DFT results

Crystal, Symmetry, Method, Spin splitting at the bottom of the conduction band with the r2SCAN meta-GGA [meV], Linear spin-splitting coefficient at the conduction band minimum (r2SCAN) [eV Å], Rashba contribution to the spin texture at the conduction band edge (r2SCAN) [%], "Proportion of conduction band edge spin polarization along one axis, r2SCAN meta-GGA [%]", Overall proportion of CBM spin polarization along one axis from r2SCAN [%], Valley splitting Δ_v of the valence band edge at the r²SCAN level [meV]
ordered Cd0.6Zn0.4Te0.2Se0.8, "Imm2, orthorhombic", r2SCAN with spin-orbit coupling, 0.000, 0.07, 74, 94, 94, 0.000
Ag2HgSnTe3S, Cm, r2SCAN with spin-orbit coupling, 101, 2.31, 86, 74, 69, 0.000